{"compound": "PdNi3Ge2", "space_group": "P4mm", "method": "PBEsol", "elastic stiffness constant C33 [GPa]": 319.1, "elastic stiffness constant C44 [GPa]": 26.50, "orientationally averaged unscreened plasma frequency [eV]": 3.139, "ħω_p,ab [eV]": 3.222, "c-axis unscreened plasma energy [eV]": 2.965, "product of resistivity and electron mean free path, averaged over directions [10⁻¹⁶ Ω m²]": 27.40}
{"compound": "Pd3Ir3GeSi2", "space_group": "P-6", "method": "PBEsol", "elastic stiffness constant C33 [GPa]": 261.3, "elastic stiffness constant C44 [GPa]": 86.83, "Poisson's ratio ν_H in the Hill approximation": 0.376, "polycrystalline longitudinal elastic wave velocity v_l [km s⁻¹]": 4.869, "transverse sound velocity v_t of the polycrystalline aggregate [km s⁻¹]": 2.173, "θ_D from elastic constants [K]": 301.4}
{"compound": "HfNi2B2", "space_group": "I4/mmm", "method": "PBEsol", "elastic stiffness constant C33 [GPa]": 463.2, "elastic stiffness constant C44 [GPa]": 181.8, "orientationally averaged unscreened plasma frequency [eV]": 4.911, "ħω_p,ab [eV]": 3.901, "c-axis unscreened plasma energy [eV]": 6.474, "product of resistivity and electron mean free path, averaged over directions [10⁻¹⁶ Ω m²]": 10.11}
{"compound": "Sr4N2HCl", "space_group": "R-3m", "method": "PBE0", "elastic stiffness constant C33 [GPa]": 75.14, "elastic stiffness constant C44 [GPa]": 25.39, "Poisson's ratio ν_H in the Hill approximation": 0.230, "polycrystalline longitudinal elastic wave velocity v_l [km s⁻¹]": 4.683, "transverse sound velocity v_t of the polycrystalline aggregate [km s⁻¹]": 2.775, "θ_D from elastic constants [K]": 329.6}
{"compound": "Sc2CuGa", "space_group": "P4/mmm", "method": "PBEsol", "elastic stiffness constant C33 [GPa]": 125.9, "elastic stiffness constant C44 [GPa]": 69.18, "orientationally averaged unscreened plasma frequency [eV]": 4.302, "ħω_p,ab [eV]": 4.298, "c-axis unscreened plasma energy [eV]": 4.311, "product of resistivity and electron mean free path, averaged over directions [10⁻¹⁶ Ω m²]": 11.02}
{"compound": "MgCdHg2Se4", "space_group": "I-42m", "method": "PBEsol", "elastic stiffness constant C33 [GPa]": 59.96, "elastic stiffness constant C44 [GPa]": 21.29, "Poisson's ratio ν_H in the Hill approximation": 0.368, "polycrystalline longitudinal elastic wave velocity v_l [km s⁻¹]": 3.322, "transverse sound velocity v_t of the polycrystalline aggregate [km s⁻¹]": 1.516, "θ_D from elastic constants [K]": 167.4}
{"compound": "Sr2RuAgN", "space_group": "P4/mmm", "method": "PBEsol", "elastic stiffness constant C33 [GPa]": 335.7, "elastic stiffness constant C44 [GPa]": 25.42, "orientationally averaged unscreened plasma frequency [eV]": 4.427, "ħω_p,ab [eV]": 2.426, "c-axis unscreened plasma energy [eV]": 6.857, "product of resistivity and electron mean free path, averaged over directions [10⁻¹⁶ Ω m²]": 16.63}
{"compound": "ikunolite (Bi4S3)", "space_group": "R-3m", "method": "PBEsol", "elastic stiffness constant C33 [GPa]": 43.00, "elastic stiffness constant C44 [GPa]": 28.11, "Poisson's ratio ν_H in the Hill approximation": 0.312, "polycrystalline longitudinal elastic wave velocity v_l [km s⁻¹]": 2.881, "transverse sound velocity v_t of the polycrystalline aggregate [km s⁻¹]": 1.506, "θ_D from elastic constants [K]": 166.5}
{"compound": "Ru4GeSi3", "space_group": "R3", "method": "PBEsol", "elastic stiffness constant C33 [GPa]": 398.8, "elastic stiffness constant C44 [GPa]": 96.35, "Poisson's ratio ν_H in the Hill approximation": 0.294, "polycrystalline longitudinal elastic wave velocity v_l [km s⁻¹]": 6.394, "transverse sound velocity v_t of the polycrystalline aggregate [km s⁻¹]": 3.451, "θ_D from elastic constants [K]": 485.4}
{"compound": "TiNi2Si2", "space_group": "I4/mmm", "method": "HSE06", "elastic stiffness constant C33 [GPa]": 313.2, "elastic stiffness constant C44 [GPa]": 78.50, "Poisson's ratio ν_H in the Hill approximation": 0.347, "polycrystalline longitudinal elastic wave velocity v_l [km s⁻¹]": 6.763, "transverse sound velocity v_t of the polycrystalline aggregate [km s⁻¹]": 3.272, "θ_D from elastic constants [K]": 470.1}
{"compound": "Ba2AgCuBi2", "space_group": "P-6m2", "method": "HSE06", "elastic stiffness constant C33 [GPa]": 50.66, "elastic stiffness constant C44 [GPa]": 23.33, "Poisson's ratio ν_H in the Hill approximation": 0.223, "polycrystalline longitudinal elastic wave velocity v_l [km s⁻¹]": 3.133, "transverse sound velocity v_t of the polycrystalline aggregate [km s⁻¹]": 1.871, "θ_D from elastic constants [K]": 193.2}
{"compound": "Sc2TiAlO", "space_group": "P4/mmm", "method": "HSE06", "elastic stiffness constant C33 [GPa]": 264.3, "elastic stiffness constant C44 [GPa]": 77.88, "Poisson's ratio ν_H in the Hill approximation": 0.249, "polycrystalline longitudinal elastic wave velocity v_l [km s⁻¹]": 7.612, "transverse sound velocity v_t of the polycrystalline aggregate [km s⁻¹]": 4.401, "θ_D from elastic constants [K]": 581.5}
{"compound": "ZrTaSi", "space_group": "I4/mmm", "method": "HSE12", "elastic stiffness constant C33 [GPa]": 350.6, "elastic stiffness constant C44 [GPa]": 102.7, "Poisson's ratio ν_H in the Hill approximation": 0.298}
{"compound": "Zr3PtAl3Ge2", "space_group": "P-62m", "method": "PBEsol", "elastic stiffness constant C33 [GPa]": 218.1, "elastic stiffness constant C44 [GPa]": 74.28, "Poisson's ratio ν_H in the Hill approximation": 0.352, "polycrystalline longitudinal elastic wave velocity v_l [km s⁻¹]": 5.119, "transverse sound velocity v_t of the polycrystalline aggregate [km s⁻¹]": 2.447, "θ_D from elastic constants [K]": 317.0}
{"compound": "Hf2NbCN2", "space_group": "I4mm", "method": "PBEsol", "elastic stiffness constant C33 [GPa]": 608.0, "elastic stiffness constant C44 [GPa]": 137.7, "orientationally averaged unscreened plasma frequency [eV]": 6.726, "ħω_p,ab [eV]": 7.793, "c-axis unscreened plasma energy [eV]": 3.777, "product of resistivity and electron mean free path, averaged over directions [10⁻¹⁶ Ω m²]": 8.908}
{"compound": "Pt2Pd3", "space_group": "I4/mmm", "method": "PBEsol", "elastic stiffness constant C33 [GPa]": 285.7, "elastic stiffness constant C44 [GPa]": 79.02, "Poisson's ratio ν_H in the Hill approximation": 0.379, "polycrystalline longitudinal elastic wave velocity v_l [km s⁻¹]": 4.484, "transverse sound velocity v_t of the polycrystalline aggregate [km s⁻¹]": 1.979, "θ_D from elastic constants [K]": 271.5}